{"compound": "amorphous InGaZnO4 quenched at 270 K/ps", "system": "In atom (bonded to 5 O at 2.04 to 2.25 Å), pristine, quenched model 6", "method": "DFT-r2SCAN", "remark": "such values missed their lab check, which had only other elements; a learned potential made the glass", "¹¹⁵In nuclear quadrupole coupling constant (C_Q) [MHz]": 214, "quadrupolar asymmetry": 0.73}